compound; system; method; remark; result
solid Ti(C14H19)Cl3 (C14H19 has SMILES CC1=C(C)C(C)c2c1c(C)[c-](C)c2C); molecular solid, space group P212121, 4 formula units in the primitive cell; PBE0-D4//rev-vdW-DF2; the same calculation in rev-vdW-DF2 missed its lab check on differences between like compounds; "electronic energy change on sublimation (no vibrational terms) 106.9 kJ mol⁻¹; molar enthalpy of sublimation at T = 298 K, taken as the electronic sublimation energy minus 2RT 102.0 kJ mol⁻¹; D4 dispersion correction to the static sublimation energy 111.3 kJ mol⁻¹"
aqueous oxidation of the Si-Si bond of Si(OSiH3)3-SiH3 (a cluster model of silicon under its native oxide) by HO2⁻; multistep oxidation in 1 M etchant with 3 extra explicit solvent waters; ωB97M-V/C-PCM//B3LYP-D4; "this method missed its lab check; rough, as its top isn't a saddle"; "Gibbs free energy barrier at 25 °C (largest rise from the reactants or any preceding minimum) 37.6 kJ mol⁻¹; log10 of the pseudo-first-order Eyring rate constant per bond in s⁻¹ at 25 °C and 1 mol/L etchant 6.2"
amorphous 2:2:1 indium-gallium-zinc oxide; "O atom (bonded to 3 In and 1 Ga; 3.41 Å from the defect) at interstitial H (charge -1; as H on metal; nearest metals Ga at 1.5 Å, Ga at 2.5 Å, In at 2.6 Å, In at 3.0 Å and In at 3.1 Å)"; r2SCAN; "not checked against measurements; a learned potential made the glass; usually not the lowest form at this charge; includes a lasting rearrangement of the glass; without the cell's charged background, about 0.2 eV higher per unit of positive charge; with the core hole its sign may differ"; "initial-state O 1s core-level binding energy shift relative to the O average in the defect-free film -0.08 eV; O 1s binding energy shift in the initial-state approximation, relative to the same atom without the defect -0.08 eV"
free pair of neutral silicon and thallium atoms; unrestricted formalism, lowest electronic state obtained; scalar-relativistic r²SCAN; -; "⟨S^2⟩ at 1.2 Å separation 0.76; ⟨S^2⟩ at 1.3 Å separation 0.76; ⟨S^2⟩ at 1.4 Å separation 0.76; ⟨S^2⟩ at 1.5 Å separation 0.76; ⟨S^2⟩ at 1.6 Å separation 0.76; ⟨S^2⟩ at 1.8 Å separation 0.76"